DFT results

Sr$_4$PSbCl$_2$ (space group P2/m, monoclinic) by DFT-HSE06 -> density 3.630 g/cm³, mean distance to the nearest neighbour 3.112 Å, lattice constant a 7.672 Å, lattice constant b 4.578 Å, lattice constant c 7.994 Å, β of the conventional cell 110.7 °
Zr$_4$O$_4$Te$_3$S (space group I4mm, tetragonal) by HSE06+D3 -> density 6.113 g/cm³, mean distance to the nearest neighbour 2.430 Å, lattice constant a 5.053 Å, lattice constant c 17.96 Å, mean distance from Te to its 12 nearest neighbours 3.339 Å, mean distance from S to its 12 nearest neighbours 3.147 Å
SrGa$_2$S$_4$ (space group I422, tetragonal) by DFT-HSE06 -> density 3.518 g/cm³, lattice constant a 7.485 Å, lattice constant c 5.986 Å
La$_2$Y$_6$Ag$_3$Au (space group I4mm, tetragonal) by DFT-PBEsol -> density 7.051 g/cm³, mean distance to the nearest neighbour 3.158 Å, lattice constant a 5.054 Å, lattice constant c 24.56 Å, mean distance from Ag to its 8 nearest neighbours 3.093 Å, mean distance from Au to its 8 nearest neighbours 3.078 Å
Mg2Al3GaO8 (space group R-3m) by DFT-r2SCAN -> density 4.017 g/cm³, mean distance to the nearest neighbour 1.927 Å, lattice constant a 5.739 Å, lattice constant c 14.23 Å, mean distance from Al to its 6 nearest neighbours 1.922 Å, mean distance from Ga to its 6 nearest neighbours 1.984 Å
WTa$_2$Ru$_5$ (space group Fmm2, orthorhombic) by DFT-PBEsol -> density 14.85 g/cm³, mean distance to the nearest neighbour 2.632 Å, lattice constant a 5.708 Å, lattice constant b 8.844 Å, lattice constant c 9.314 Å, mean distance from Ta to its 12 nearest neighbours 2.764 Å
Cs$_2$AgPbBr$_5$Cl (space group I4mm, tetragonal) by DFT-PBEsol -> density 5.019 g/cm³, mean distance to the nearest neighbour 2.918 Å, lattice constant a 7.866 Å, lattice constant c 10.86 Å, mean distance from Cl to its 2 nearest neighbours 2.655 Å, mean distance from Br to its 2 nearest neighbours 2.781 Å
AgBi$_2$SbTe$_4$ (space group I4/mmm, tetragonal) by DFT-r2SCAN -> density 7.673 g/cm³, mean distance to the nearest neighbour 3.106 Å, lattice constant a 6.348 Å, lattice constant c 12.44 Å, mean distance from Sb to its 6 nearest neighbours 3.157 Å, mean distance from Bi to its 6 nearest neighbours 3.153 Å
K$_3$NbO$_2$SeS (space group Cm, monoclinic) by DFT-HSE06 -> density 2.521 g/cm³, mean distance to the nearest neighbour 2.310 Å, lattice constant a 9.356 Å, lattice constant b 9.481 Å, lattice constant c 6.931 Å, β of the conventional cell 130.8 °
MnZn$_6$Ga$_6$ (space group C2/m, monoclinic) by DFT-r2SCAN -> density 6.992 g/cm³, mean distance to the nearest neighbour 2.657 Å, lattice constant a 10.42 Å, lattice constant b 7.419 Å, lattice constant c 7.123 Å, β of the conventional cell 131.7 °
MnCu$_3$Fe$_6$Al$_6$ (space group C2, monoclinic) by DFT-PBEsol -> density 6.673 g/cm³, mean distance to the nearest neighbour 2.414 Å, lattice constant a 4.926 Å, lattice constant b 16.21 Å, lattice constant c 4.926 Å, β of the conventional cell 110.0 °
Au$_2$Ag$_2$Sn (space group C2/c, monoclinic) by DFT-PBEsol -> density 13.47 g/cm³, mean distance to the nearest neighbour 2.878 Å, lattice constant b 5.183 Å, mean distance from Sn to its 12 nearest neighbours 2.954 Å